First-principles data

1. HfZrTi2S8 (C2/m), sheet, 1 layer: TASK VBM depth below vacuum 6.50 eV
2. trigonal PtSeTe (#164), neutral tellurium-on-platinum antisite defect (next to 3 Se and 3 Te), supercell of 36 atoms: DFT (LDA) D(E) averaged from about 0.4 eV below to about 0.4 eV above E$_{F}$ 0.365 states/eV per atom
3. β-tungsten monoboride, phosphorus incorporated on the boron sublattice, with 12.5% phosphorus: DFT-r2SCAN a-axis length 3.156 Å, cell length b 8.564 Å, lattice parameter c 3.196 Å, average distance from the dopant site to its 2 nearest neighbors 2.145 Å, per-atom volume change ΔV/V$_{0}$ 4.374 %
4. tetragonal Sr$_{4}$Te$_{5}$Y (#87): MS-B86bl D(E) averaged from about 0.4 eV below to about 0.4 eV above E$_{F}$ 0.325 states/eV per atom
5. monoclinic Ir$_{3}$Ru (#12), indium incorporated on the iridium sublattice (site 3 of 3), 1 in every 24 substituted: DFT-PBEsol ΔE$_{sub}$ 0.71 eV
6. (010)-oriented monoclinic F$_{6}$K$_{3}$La surface (#12), film 10.0 angstroms in thickness: DFT-HSE06 VBM depth below vacuum 8.77 eV
7. TlPb5Sn2S4Se4 (P-1), far pair: vdW-DF3-opt1 calculated HOMO-LUMO energy gap ΔE$_{HL}$ 0.000 eV
8. SrRhGa6 (P4/mmm), neutral Ga vacancy (5-fold site), 32-atom cell: DFT-r2SCAN D(E) averaged from about 0.4 eV below to about 0.4 eV above E$_{F}$ 0.373 states/eV per atom
9. (001)-oriented monoclinic NbPd$_{6}$Pt$_{2}$ surface (#12), film 11.8 angstroms in thickness: DFT-PBEsol D(E) averaged from about 0.2 eV below to about 0.2 eV above E$_{F}$ 0.977 states/eV per atom
10. trigonal CCrNW (#156): DFT-PBEsol D(E) averaged from about 0.4 eV below to about 0.4 eV above E$_{F}$ 0.505 states/eV per atom
11. rhombohedral CdTe$_{6}$Zn$_{5}$ (#146), silver incorporated on the zinc sublattice (site 3 of 3), 1 in every 20 substituted: r2SCAN+D3(BJ) calculated largest eigenvalue gap in the neighborhood of the Fermi level 1.513 eV, calculated HOMO-LUMO energy gap ΔE$_{HL}$ 0.000 eV
12. (010)-oriented orthorhombic BaBrHO surface (#62), film 6.5 angstroms in thickness: DFT-r2SCAN electron affinity 1.23 eV
13. monoclinic ordered AgAlS$_{0.5}$Se$_{1.5}$ (#5): rVV10 (remark: doubtful) hole effective mass (harmonic mean over directions) 0.414 m_e
14. tetragonal Au$_{8}$Cr (#139): PET-OMat-S (machine-learned potential) lowest ω$_{opt}$(Γ) (< 0 if imaginary) 57.36 cm^-1
15. (100)-oriented tetragonal AgAl$_{2}$CuSe$_{4}$ surface (#121), film 11.2 angstroms in thickness: HISS+SOC calculated band-gap energy 1.73 eV
16. (100)-oriented tetragonal Au$_{2}$CaSi$_{2}$ surface (#139), film 12.9 angstroms in thickness: vdW-DF3-opt2 workfunction 4.51 eV
17. (110)-oriented orthorhombic BaPdSr$_{3}$ surface (#36), film 22.2 angstroms in thickness: WC (remark: doubtful: it includes the strain energy of another functional's geometry) E$_{surf}$ 0.71 J/m2
18. Zn3Ga2Ge3N8 (P-4), As substituting for N (next to 1 Ga, 2 Ge and 1 Zn), 1 in 16: DFT-r2SCAN a-axis length 4.613 Å, lattice parameter c 8.968 Å, average distance from the dopant site to its 4 nearest neighbors 2.267 Å, per-atom volume change ΔV/V$_{0}$ 4.879 %
19. tetragonal GaSi$_{2}$Ti$_{5}$ (#140), neutral silicon vacancy, 32-atom cell, chemical potentials of the pure elements: DFT-PBEsol E$_{f}$ 3.42 eV
20. rhombohedral AgPt$_{3}$ (#166): r2SCAN+SOC (remark: doubtful: it includes the strain energy of another functional's geometry) heat of formation -0.01 eV/atom
21. Mn2IrAl (F-43m), (110) surface, 4.1 Å film: r2SCAN+rVV10 D(E) averaged from about 0.2 eV below to about 0.2 eV above E$_{F}$ 0.536 states/eV per atom, spin polarization ratio near the Fermi energy -10.10 %, maximum local spin moment 4.208 μB
22. (100)-oriented tetragonal Ca$_{2}$InIr$_{2}$ surface (#127), film 6.9 angstroms in thickness: DFT (LDA) D(E) averaged from about 0.2 eV below to about 0.2 eV above E$_{F}$ 0.704 states/eV per atom
23. (100)-oriented tetragonal NNb$_{2}$Zr surface (#129), film 9.8 angstroms in thickness: r2SCAN+SOC E$_{surf}$ 2.41 J/m2
24. SrPtCuAl5 (Imm2), (010) surface, 10.9 Å film: DFT-PBEsol E$_{surf}$ 1.35 J/m2
25. (11$\bar{2}$0)-oriented trigonal AtCoO$_{6}$Ra surface (#149), film 10.4 angstroms in thickness: DFT-PBEsol E$_{surf}$ 0.63 J/m2
26. (101)-oriented tetragonal Mn$_{2}$Pd$_{3}$ surface (#139), film 9.0 angstroms in thickness: DFT-HSE06 (remark: not the ground state) calculated band-gap energy 0.00 eV
27. PbO (P63mc), sheet, 4 layers: r2SCAN+rVV10 mean NN distance 2.242 Å, thickness between the outermost atoms 21.21 Å, mean spacing of neighbouring layers 6.118 Å
28. cubic AsCoTe (#198): DFT-r2SCAN CBM effective mass 2.17 m_e
29. Ba3Pd3Cu (C2/m), (001) surface, 14.9 Å film: SOGGA workfunction 2.48 eV
30. monoclinic AlGa$_{2}$Li$_{3}$O$_{6}$ (#8), neutral oxygen vacancy (site 2 of 4), 36-atom cell, chemical potentials of the pure elements: MS-PBEl (remark: doubtful: it includes the strain energy of another functional's geometry) E$_{f}$ 2.89 eV
31. (10$\bar{1}$0)-oriented hexagonal Cu$_{4}$Si$_{2}$Ti$_{3}$ surface (#189), film 10.5 angstroms in thickness: vdW-DF3-opt2 (remark: doubtful: it includes the strain energy of another functional's geometry) E$_{surf}$ 2.45 J/m2
32. (010)-oriented monoclinic PbSSnTe surface (#8), film 4.3 angstroms in thickness: DFT (LDA) (remark: doubtful: it includes the strain energy of another functional's geometry) E$_{surf}$ 0.37 J/m2